First-principles data

With rev-vdW-DF2, we obtain for the reaction (CH3)3CN* → CH3C(CH3)CH3* + N* on Si-terminated tetragonal WSi2(112) (remark: this method missed its lab check; the saddle is mainly another motion than the bond's breaking) an activation energy from the adsorbed reactant of 1.47 eV. Calculations on the gas-phase dissociation SiCl3(acac) → SiCl3 + acac (acac: acetylacetonato) with PBE0-D3(BJ)//ωB97X-D3(BJ) (remark: not checked against measurements) yield a bond strength (BDE, 0 K) of 3.98 eV. Calculations on F on O's site next to interstitial H in alpha-Al2O3 [R-3c] (charge +1, spin 1/2, about C1 symmetry, nucleus: O with 4 Al at 1.86 to 1.98 Å and 1 H at 2.05 Å, 2.05 Å from the atom with the most spin) with hybrid DFT (HSE06) (remark: this charge is never the stable one) yield a ¹⁷O isotropic hyperfine coupling constant of -28.7 MHz, an axial component of the ¹⁷O hyperfine tensor, (A∥ − A$_{iso}$)/2 of -7.67 MHz, an oxygen-17 quadrupole coupling constant (QCC) of 2.22 MHz, a quadrupolar asymmetry parameter η$_Q$ of 0.54, a net spin within the atom's Voronoi cell of 0.041 electrons and a N$_s$↑ − N$_s$↓ in the atom's PAW sphere of 0.003 electrons. With RPBE, we obtain for a single Ir adatom at an Ni-substituted B-type step of Ir(111), with every second edge atom replaced by Ni (remark: the same calculation in r2SCAN+rVV10 missed its lab check on barriers; the adatom is metastable, as it's lower once it enters or rearranges the surface; the added element's arrangement is assumed) an E$_d$ on the upper terrace (hop mechanism) of 0.367 eV, an activation energy for adatom hopping along the foot of the step of 0.861 eV, an activation energy for hopping down over the step edge, starting at the upper edge of 0.907 eV, a saddle-point energy for hopping down the step relative to the terrace-diffusion saddle point of 0.235 eV, an activation energy for step descent via the exchange mechanism, starting at the upper edge of 0.449 eV and an Ehrlich–Schwoebel barrier for exchange (step-descent saddle energy minus terrace saddle energy) of -0.223 eV. Calculations on CH$_3$C(CH$_3$)NC(CH$_3$)N on the (111) surface of copper with rev-vdW-DF2 yield a q$_{Bader}$(ads) of -0.44 e, a work-function difference between the surface with and without the adsorbate, one adsorbate per 0.9 nm² of -1.24 eV and a wavenumber of the stiffest harmonic adsorbate mode of 3052 cm^-1. Calculations on Mo((CH3)3CN)2 adsorbed on Mo(321) with optB88-vdW//rev-vdW-DF2 (remark: the same calculation in rev-vdW-DF2 missed its lab check) yield an energy of formation from Mo(s), CH$_4$(g), NH$_3$(g) and H$_2$(g) of 1.92 eV. With DFT (r2SCAN), we obtain for an O atom (bonded to 1 In, 1 Ga and 1 Zn; 3.22 Å from the defect) at an O vacancy holding one H (charge +1; as H on metal; the missing O was bonded to 2 In and 1 Zn; nearest metals Zn at 1.9 Å, In at 2.1 Å, In at 2.3 Å, Ga at 3.2 Å and Ga at 3.3 Å) in InGaZnO$_4$ (amorphous, quench rate = 270 K/ps) (remark: such values missed their lab check; a learned potential made the glass) a ¹⁷O quadrupole coupling constant (C_Q) of 5.39 MHz and a η$_Q$ of 0.35. Calculations on an In atom (bonded to 5 O; to 6 O without the defect; 3.13 Å from the defect) at interstitial H (charge +1; as a hydroxyl; nearest metals Zn at 2.5 Å, In at 2.7 Å, Zn at 2.7 Å, In at 2.8 Å and Zn at 2.8 Å) in In-Ga-Zn oxide (amorphous, 3:1:1 metal atomic ratio) with HSE06 on r²SCAN geometries (remark: such values missed their lab check, which had only other elements; a learned potential made the glass) yield a QCC C_Q for In-115 of 235 MHz.